DFT results

According to r²SCAN, Mo5As4 [I4/m] has a surface energy of the lowest termination of the easiest face of 0.81 J/m² and a work function of the lowest termination of the easiest face of 4.59 eV.
At the r²SCAN level, YAcS2 [R-3m] shows a surface energy of the lowest termination of the easiest face of 0.65 J/m² and a work function of the lowest termination of the easiest face of 1.98 eV.
According to r²SCAN, Na2 P2 Th1 [No. 164] has a surface energy of the lowest termination of the easiest face of 0.24 J/m².
According to r²SCAN, Au2 O1 Zr5 [No. 139] has a surface energy of the lowest termination of the easiest face of 1.32 J/m².
At the r²SCAN level, ScPdSi [Pnma] shows a surface energy of the lowest termination of the easiest face of 1.45 J/m² and a work function of the lowest termination of the easiest face of 3.45 eV.
At the r²SCAN level, Ge2 La1 Rh2 [No. 139] shows a surface energy of the lowest termination of the easiest face of 0.99 J/m².
At the r²SCAN level, Au2 O1 Zr6 [No. 139] shows a surface energy of the lowest termination of the easiest face of 1.49 J/m² and a work function of the lowest termination of the easiest face of 2.90 eV.
At the r²SCAN level, P1 Pt5 Sn1 [No. 123] shows a surface energy of the lowest termination of the easiest face of 0.55 J/m² and a work function of the lowest termination of the easiest face of 5.14 eV.
According to r²SCAN, La1 S2 Y1 [No. 166] has a surface energy of the lowest termination of the easiest face of 0.65 J/m² and a work function of the lowest termination of the easiest face of 2.20 eV.
According to r²SCAN+rVV10, La1 Ni2 Th2 [No. 65] has a surface energy of the lowest termination of the easiest face of 0.76 J/m² and a work function of the lowest termination of the easiest face of 2.91 eV.
At the r²SCAN level, Ba1 Ga2 Pd2 [No. 15] shows a surface energy of the lowest termination of the easiest face of 0.35 J/m² and a work function of the lowest termination of the easiest face of 2.01 eV.
At the r²SCAN level, Ba1 S2 Y1 [No. 227] shows a surface energy of the lowest termination of the easiest face of 0.52 J/m² and a work function of the lowest termination of the easiest face of 1.71 eV.
At the r²SCAN level, Al1 Au1 La1 [No. 62] shows a surface energy of the lowest termination of the easiest face of 0.82 J/m² and a work function of the lowest termination of the easiest face of 2.56 eV.
At the r²SCAN+rVV10 level, C6 La2 Sr1 [No. 69] shows a surface energy of the lowest termination of the easiest face of 0.56 J/m² and a work function of the lowest termination of the easiest face of 2.33 eV.
At the r²SCAN level, Au1 La2 [No. 62] shows a surface energy of the lowest termination of the easiest face of 0.82 J/m² and a work function of the lowest termination of the easiest face of 2.58 eV.